Computed values

r2SCAN+rVV10 on r2SCAN geometries gives the recoil ejection of S from the surface of initially bare Cu(111), then modified (added S: 9.1 per nm²) (kick along the outward normal to the S atom, which has 3 S-Cu bonds to the surface and is outermost, 0.66 nm² cell at 0 K) (remark: the same calculation in r2SCAN missed its lab check on differences between elements' cohesive energies) an unrelaxed removal energy of neutral S (all atoms fixed) of 6.22 eV.
RPBE on r2SCAN geometries gives the recoil ejection of SiH from the surface of initially bare Si(100), with buckled dimers (p(2×2)), then modified (added HBr: 0.8 per nm²) (kick along the outward normal to the group SiH as a whole, which has 3 Si-Si bonds to the surface and whose Si lies 2.02 Å below the highest atom, 1.18 nm² cell at 0 K) (remark: the same calculation in r2SCAN missed its lab check on differences between elements' cohesive energies) a neutral SiH removal energy at frozen geometry of 5.91 eV.